Formula	System	Theory	Remark	Bond length between surface O and adsorbate N [Å]
bare anatase TiO2(101)	surface O atom (bonded to N of the adsorbate; 2.0 Å above the adsorbate-free surface's top heavy atom) beside reacted NF3 (split into NO (with O from the slab, with no bond to the surface) and 3 × F (on Ti)), coverage 0.86 per nm²	r2SCAN+rVV10	other products may be lower	1.08